DFT results

A neutral P-on-Cu antisite in Cu₂UP₂O₁₀ (C2/m, #12) (cell size N_atoms = 30) was studied in HISS, where its computed energy of the lowest unoccupied state relative to the highest occupied state equals 0.934 eV, its total spin moment per cell equals 0.000 μB and its maximum atom-resolved spin moment equals 0.821 μB.
Within r2SCAN+rVV10, Cl substituting for Se (site 2 of 3) in NiPd₃Se₈ (C2/m, #12) (site fraction 1/24) is found to have an average DOS within approximately ±0.4 eV of the Fermi level of 0.411 states/eV per atom.
The (110) surface of Mo₄Ta₅ (I4/mmm, #139) (20.4 Å thick) was studied in r2SCAN+SOC (remark: doubtful: it includes the strain energy of another functional's geometry), where its surface energy per unit area equals 2.79 J m-2.
Ru substituting for Zn in wurtzite zinc selenide (P6₃mc, #186) (site fraction 1/18) was studied in r2SCAN+rVV10, where its computed width of the largest electronic gap close to EF equals 0.752 eV and its computed energy of the lowest unoccupied state relative to the highest occupied state equals 0.000 eV. In the lab, undoped ZnSe (wurtzite, P63mc) shows a band gap of 2.8 eV.
Within r²SCAN, Ru₄Fe₄Ir (I4/mmm, #139) is found to have a computed bandgap energy of 0.00 eV.
Within PBEsol, HgBe₃Se₄ (P4̄3m, #215) is found to have a computed bandgap energy of 1.68 eV.
A neutral Ru vacancy (14-fold site) in VRu3Si2 (P4/mmm) (24-atom cell, from the pure elements) was studied in LDA (remark: doubtful: it includes the strain energy of another functional's geometry), where its formation enthalpy equals 2.56 eV.
Hg₂Ba (Imma, #74) was studied in r2SCAN+SOC, where its average DOS within approximately ±0.4 eV of the Fermi level equals 0.670 states/eV per atom.